Computed values

RPBE//rev-vdW-DF2 predicts that Cl adatom on the Rh(111) surface with an initial N areal density of 6.0 nm⁻² (in-plane cell area 1.01 nm²) (remark: the same calculation in rev-vdW-DF2 missed its lab check on clean surfaces; the layer has a lower arrangement that the search missed) has a binding energy to the surface (negative if bound) of -2.46 eV and an adsorption energy relative to that on the clean surface (positive = destabilized) of 0.49 eV.
RPBE at r²SCAN's lattice predicts that a complex of a substitutional C impurity at the O site and a substitutional C impurity at the O site in HZO in Pc, No. 7 (polar orthorhombic phase, Hf and Zr in alternate (001) planes, charge -2, at a 4-fold site of O and a 3-fold site of O, C1 symmetry, local vibrational mode: the highest of 2, mainly a stretch of C-C) (remark: its lab check passed, but had no case like this) has a vibrational frequency in the harmonic approximation of 1009 1/cm.
ωB97M-V without VV10//ωB97X-D3(BJ) gives gaseous Hf(EtCp) (name: (ethylcyclopentadienyl)hafnium) (remark: not checked against measurements) a mean static electronic polarizability ⟨α⟩ of 24.6 Å3.
ωB97M-V/C-PCM//B3LYP-D4 gives the aqueous oxidation of the Si-H bond of Si(OSiH3)3-H (a cluster model of silicon's native oxide) by H2O2 with HCl (3 additional explicit water molecules, 1 M preassociated etchant, stepwise oxidation) (remark: this method missed its lab check) an overall free-energy barrier ΔG‡ (25 °C, largest climb from the reactants or any earlier minimum) of 128.6 kJ/mol and a log10 of the Eyring rate constant per bond (s⁻¹) at 25 °C and 1 M preassociated etchant of -9.7.